First-principles data

| Formula | System | Method | Remark | Result |
|---|---|---|---|---|
| AlMe3-adsorbed Si(111) slab with one H atom on each top Si atom | coverage 0.87 per nm², intact | RPA+rSE@PBEsol//r²SCAN+rVV10 | not checked against measurements; counts from the monomer, though the vapour can be largely dimers | adsorption energy (negative if bound) -0.41 eV |
| pyrrole adsorbed on amorphous SiO2 with 4.1 F per nm² | coverage 0.69 per nm², intact | HSE06-D3//r²SCAN+rVV10 | not checked against measurements; one small patch, and a learned potential made the glass; the surface is metastable, as it has a lower form | adsorption energy (negative if bound) -0.54 eV |
| Hhfac adsorbed on Rh(111) | Hhfac: hexafluoroacetylacetone (enol) | r²SCAN+rVV10//rev-vdW-DF2 | the same calculation in rev-vdW-DF2 missed its lab check; the slab's lower magnetic state isn't used | adsorption energy (negative if bound) -2.55 eV; formation energy (against H2O(g), CH4(g), HF(g) and H2(g)) 8.01 eV |
| adsorbed HfCl4 on clean TiN(100) | coverage 0.86 per nm², intact | RPA@PBEsol//r²SCAN+rVV10 | not checked against measurements | adsorption energy (negative if bound) -3.31 eV |
| H2O adsorbed on clean Ge(100)-(2×2), primitive cell, buckled dimers | coverage 0.78 per nm², intact | RPA+rSE@PBEsol//r²SCAN+rVV10 | this method missed its lab check | adsorption energy (negative if bound) -0.58 eV |
| AlCl3/Al3Sc(111) with mixed Al/Sc termination | - | optB88-vdW//rev-vdW-DF2 | the same calculation in rev-vdW-DF2 missed its lab check | adsorption energy (negative if bound) -1.84 eV; formation energy (against Al(s), HCl(g) and H2(g)) -5.12 eV |
| RuCp2 adsorbed on bare GaAs(110) | coverage 0.74 per nm², intact | HSE06-D3//r²SCAN+rVV10 | the same calculation in r2SCAN+rVV10 missed its lab check | adsorption energy (negative if bound) -0.82 eV |
| MeSH adsorbed on Ru(0001), with a quarter layer of O in hcp hollows (2×2) | coverage 0.99 per nm², intact | vdW-DF2 | not checked against measurements | adsorption energy (negative if bound) -1.08 eV |
| CH3CHCH2/β-Mo2N(001) (mixed Mo/N termination) | - | optB88-vdW//rev-vdW-DF2 | the same calculation in rev-vdW-DF2 missed its lab check | adsorption energy (negative if bound) -1.40 eV; formation energy (against CH4(g) and H2(g)) 1.40 eV |
| cod adsorbed on Cu(111) | cod: 1,5-cyclooctadiene | r²SCAN+rVV10//rev-vdW-DF2 | the same calculation in rev-vdW-DF2 missed its lab check | adsorption energy (negative if bound) -0.95 eV; formation energy (against CH4(g) and H2(g)) 8.26 eV |
| CH2NH* on Si-terminated TaSi2(10-12) | - | RPBE//rev-vdW-DF2 | the same calculation in rev-vdW-DF2 missed its lab check; the surface itself rearranges | adsorption energy (negative if bound) -1.19 eV; formation energy (against CH4(g), NH3(g) and H2(g)) 1.27 eV |
| SiH2(NEt2)2 adsorbed on bare monoclinic HfO2(-111) | coverage 0.57 per nm², intact | ωB97M-V//r²SCAN+rVV10 | not checked against measurements | adsorption energy (negative if bound) -2.19 eV |
| butanal adsorbed on amorphous Si3N4 with 4.3 NH2 and 4.3 NH per nm² | coverage 0.86 per nm², intact | rev-vdW-DF2//r²SCAN+rVV10 | not checked against measurements; one small patch, and a learned potential made the glass; the surface is metastable, as it has a lower form; at best metastable, as a reacted form is lower in r2SCAN+rVV10 | adsorption energy (negative if bound) -0.69 eV |
| H2 on the (110) surface of molybdenum precovered with 7.1 CO species per nm² | 1.12 nm² cell | RPBE//rev-vdW-DF2 | the same calculation in rev-vdW-DF2 missed its lab check on clean surfaces | adsorption energy (negative if bound) -0.07 eV |
| GaEt3 adsorbed on bare bixbyite Y2O3(111) | coverage 0.52 per nm², intact | RPBE-D3//r²SCAN+rVV10 | not checked against measurements | adsorption energy (negative if bound) -2.01 eV |
| AlH3(N(CH3)3) adsorbed on Ir(111) precovered with 11.6 Al per nm² | 1.03 nm² cell | rev-vdW-DF2 | this method missed its lab check on clean surfaces; the surface itself rearranges; an adsorbed state may be short-lived; the search may have missed a lower arrangement of the layer | adsorption energy (negative if bound) -1.39 eV |
| (1,5-cyclooctadiene)dimethylplatinum adsorbed on hydroxylated α-Al2O3(0001), with 15.3 bridging OH per nm² | coverage 0.73 per nm², intact | rev-vdW-DF2//r²SCAN+rVV10 | not checked against measurements | adsorption energy (negative if bound) -0.77 eV |
| SiMe3Cl adsorbed on bare monoclinic WO3(001) | coverage 0.92 per nm², intact | ωB97M-V//r²SCAN+rVV10 | not checked against measurements | adsorption energy (negative if bound) -0.82 eV |
| atomic O adsorbed on hydroxylated rutile SnO2(110), with 4.7 terminal OH and 4.7 bridging OH per nm² | coverage 0.78 per nm² | rev-vdW-DF2//r²SCAN+rVV10 | not checked against measurements; depends on the slab's thickness; at best metastable, as a reacted form is lower in r2SCAN+rVV10; a bond of the surface opens | adsorption energy (negative if bound) -1.74 eV; adsorption energy (against half a free O2 molecule) 1.34 eV |
| SiH4 adsorbed on the clean La2O3(0001) surface of the hexagonal phase | coverage 0.83 per nm², intact | rev-vdW-DF2//r²SCAN+rVV10 | not checked against measurements | adsorption energy (negative if bound) -0.35 eV |
| atomic Cl adsorbed on bare cubic TaN(100), distorted | coverage 0.65 per nm² | RPBE | the same calculation in r2SCAN+rVV10 missed its lab check; the thin slab distorts; the surface is metastable, as it has a lower form | adsorption energy (negative if bound) -3.96 eV; adsorption energy (against half a free Cl2 molecule) -2.66 eV |
| H2S adsorbed on bare Ni(100) | coverage 1.04 per nm², intact | vdW-DF2 | the same calculation in r2SCAN+rVV10 missed its lab check; at best metastable, as a reacted form is lower in r2SCAN+rVV10 | adsorption energy (negative if bound) -0.51 eV |
| SiCl4* on Si-terminated NiSi2(111) | - | r²SCAN+rVV10//rev-vdW-DF2 | the same calculation in rev-vdW-DF2 missed its lab check | adsorption energy (negative if bound) -0.42 eV; formation energy (against HCl(g), SiH4(g) and H2(g)) -3.75 eV |
| CH3/IrAl(110) with mixed Al/Ir termination | - | optB88-vdW//rev-vdW-DF2 | the same calculation in rev-vdW-DF2 missed its lab check | adsorption energy (negative if bound) -1.99 eV; formation energy (against CH4(g) and H2(g)) 0.42 eV |